Ag2I3 [R-3c] by PET-OMAD-S (machine-learned potential) => isotropic shear modulus μ (Hill approximation) 5.33 GPa, isotropic Young's modulus in the Voigt–Reuss–Hill (VRH) scheme 15.23 GPa, elastic constant C11 46.04 GPa, elastic constant C12 30.69 GPa, elastic constant C13 28.33 GPa, elastic constant C33 51.61 GPa
NaHSeO4 [P21/c], on the lattice of NaHSO4 by SCAN => electron effective mass m* 0.61 m₀
Hg2ZnTe3 [I-4m2, no. 119] by GGA-PBE => ΔE_f -0.28 eV/atom
B20 RuSi by GGA-PBEsol (remark: without LO-TO splitting) => ω_max(Γ) 449 cm⁻¹